DFT results

According to a mean-field microkinetic model on r2SCAN+rVV10//rev-vdW-DF2 (worse than guessing on published processes), thermal ALD of Rh on Rh(111) from RhF6, then H2 (doses: 10 Pa for 2 s then 100 Pa for 10 s, with 5 s purges) (remark: this model missed its lab check; saturation is unsure, as dense layers rebuild the surface; the slab's lower magnetic state isn't used; self-limited growth; the outcome rests on a by-product's vapour pressure, which is very unsure) has a net Rh growth per cycle (200 °C) of 0.50 atoms/nm².

At the a mean-field microkinetic model on RPBE//rev-vdW-DF2 (worse than guessing on published processes) level, thermal ALD of RhSi on Si-terminated MnP-type RhSi(011) (axes b < a < c) from Rh(Me-amd)(CO)2, then SiHCl3, then H2 (doses: 10 Pa for 2 s then 100 Pa for 10 s then 100 Pa for 10 s, with 5 s purges, Me-amd: N,N'-dimethylacetamidinate) (remark: this model missed its lab check; growth from the precursor alone may be false; the precursor already loosens a ligand as it lands; the model has no sink for the precursor's carbon, so any that stays limits growth; unlimited, CVD-like growth from an endless supply of gas, off the film's composition, with solid C favoured) shows a net Rh growth per cycle (200 °C) of 2.6 atoms/nm², a net Si growth per cycle (200 °C) of 0.012 atoms/nm², a net Rh growth per cycle (300 °C) of 66 atoms/nm², a net Si growth per cycle (300 °C) of 0.10 atoms/nm², a net Rh growth per cycle (400 °C) of 3000 atoms/nm² and a net Si growth per cycle (400 °C) of 0.78 atoms/nm².